First-principles data

crystal, case, functional, remark, result
clean Si(100)-p(2×2) with buckled dimers, "surface Si atom (bonded to 3 Si, and to Cl of the adsorbate; 0.3 Å below the adsorbate-free surface's top heavy atom) beside reacted Si2Cl6 (split into Cl5Si2 (on Si) and Cl (on Si)), adsorption density 0.85 nm⁻²", r2SCAN+rVV10, other products may be lower, shortest Si–Si bond length 2.36 Å; max. Si-Si bond distance 2.41 Å; Si–Cl bond length to the adsorbate 2.08 Å
bare (001) surface of C54-TiSi2, "surface Si atom (bonded to 3 Si and 4 Ti, and to C of the adsorbate; 0.2 Å above the adsorbate-free surface's top heavy atom) beside intact adsorbed acetylacetone (enol), adsorption density 0.64 nm⁻²", r2SCAN+rVV10, "the thin slab distorts; the surface is metastable, as it has a lower form", shortest Si–Si bond length 2.54 Å; max. Si-Si bond distance 2.61 Å; Si-Ti bond length (min) 2.62 Å; longest Si–Ti bond length 2.87 Å; Si–C bond length to the adsorbate 2.00 Å